MACE-MPA-0 (machine-learned potential) run on trigonal CdHgZn₂Te₄ (#156), 1 + 1 superlattice finished: bulk modulus K = 39 GPa
MACE-MPA-0 (machine-learned potential) run on Zr2Ta2C2PN (P4/mmm), 1 + 1 superlattice finished: bulk modulus K = 238 GPa
MACE-MPA-0 (machine-learned potential) run on cubic Ba₂TaSnO₆ (#225), 1 + 1 superlattice finished: bulk modulus K = 91 GPa
PET-OMat-S (machine-learned potential) run on ScAlIn2N4 (P2/c), 2 + 2 superlattice finished: bulk modulus K = 180 GPa
SevenNet-0 (machine-learned potential) run on tetragonal SiGe (#119), 3 + 3 superlattice finished: bulk modulus K = 69 GPa
SevenNet-l3i5 (machine-learned potential) run on tetragonal Ni₄Co (#87) finished: bulk modulus K = 222 GPa
PET-OMat-S (machine-learned potential) run on tetragonal CoRh (#129), 2 + 2 superlattice finished: bulk modulus K = 174 GPa
PET-OMat-S (machine-learned potential) run on OsAsP (P21212), 2 + 2 superlattice finished: bulk modulus K = 186 GPa
PET-OMat-S (machine-learned potential) run on orthorhombic CsRbAu₂Te₂ (#25), 1 + 1 superlattice (remark: doubtful: it relaxed to a cell whose proportions differ from the given one's by over 8%) finished: bulk modulus K = 10 GPa
PET-OMat-S (machine-learned potential) run on B4N2AsP (R3m), 1 + 1 superlattice finished: bulk modulus K = 193 GPa
DFT-PBEsol run on hexagonal PdPtAu₂ (#187), 1 + 1 superlattice finished: bulk modulus K = 208 GPa
DFT-PBE run on tetragonal Cs₂Na₂TeS (#99), 1 + 1 superlattice finished: bulk modulus K = 17 GPa